Calculations on the reaction PH2* → PH* + H* (decomposition of an adsorbed fragment; the group's H moves to a surface Si atom that is two bonds from its site, and its P atom bonds to a surface Si atom that is two bonds from its site) at the two atoms of one dimer (Si-PH2 and Si-H) on otherwise clean Si(001)-2×1 (2.36 nm² cell) with HSE06-D3(BJ)//r2SCAN+rVV10 (remark: r2SCAN+rVV10 missed its lab check on barriers; a bare dimer is flat rather than buckled in some state; a spin crossing wasn't calculated; its electronic state is in doubt) yield an energy barrier of the reverse step of 1.39 eV.